Computed values

compound, symmetry, case, functional, remark, E_f [eV atom⁻¹], lab value
rhombohedral C2 Si1 Ta1, R3m, -, HSE06, doubtful: it includes the strain energy of another functional's geometry, 0.06, -
Nb2RuCu, Cmmm, -, GGA-PBEsol, -, -0.05, -
rhombohedral Rb1 Se1 Te1 Y1, R3m, -, MS2, -, -1.68, -
K2TlTaSe4, I-42m, -, rev-vdW-DF2, -, -0.97, -
triclinic In2 P2 S2 Se1 Te5, P1, -, LDA, doubtful: it includes the strain energy of another functional's geometry, -0.07, -
rhombohedral Ca1 Cd2 Te4 Zn1, R3m, -, PET-MAD-S 1.6 (machine-learned potential), -, -0.81, -
trigonal Al3 As3 Ga1 Sb1, P3m1, -, r²SCAN, -, -0.46, -
Sr2LuAgF8, I4/mmm, -, PET-MAD-S 1.6+D3(BJ) (machine-learned potential), -, -3.82, -
rhombohedral Br6 K1 Sr2 Tl1, R3, -, r2SCAN+rVV10, -, -2.19, -
Sc4PdAg, Cmmm, -, GGA-PBEsol, -, -0.34, -
tetragonal Ba2 O1 Sn1 Sr1, P4/mmm, -, r²SCAN, -, -1.63, -
orthorhombic In1 Sc1 Se2, Amm2, -, GGA-PBEsol, -, -1.01, -
rhombohedral S1 Sc2 Si1, R-3m, -, MS-B86bl, doubtful: it includes the strain energy of another functional's geometry, -1.25, -
tetragonal Au1 Ni1 Ti2, P4mm, -, RPA@r2SCAN, -, -0.36, -
trigonal Ag1 Au1 Br6, P312, -, HSE06, doubtful: it includes the strain energy of another functional's geometry, -0.06, -
CaF2, Fm-3m, started as Immm, LDA, -, -4.20, formation enthalpy -1220 kJ/mol (298 K)
rhombohedral Al1 Na1 S2, R3m, -, GGA-PBEsol, -, -1.21, -
HfPt4Se9Te, P3m1, -, BEEF-vdW, -, -0.48, -
orthorhombic Ir1 Mo1 Pt1 Ta1, Pmmm, -, MACE-MPA-0 (machine-learned potential), -, -0.50, -
trigonal Al1 Ga1 In1 N3, P3m1, -, PET-OMat-S (machine-learned potential), -, -0.55, -
orthorhombic Ag1 As1 O4 Sr1, Cmcm, -, HSE06, -, -1.72, -
orthorhombic Hf3 In2 Ir6 Mg1, Immm, -, GGA-PBEsol, -, -0.68, -
rhombohedral Cd1 Pb3 Se3 Te1, R3m, -, r²SCAN, -, -0.61, -
rhombohedral Cs1 I6 La1 Na2, R3, -, SevenNet-l3i5+D3(BJ) (machine-learned potential), -, -1.68, -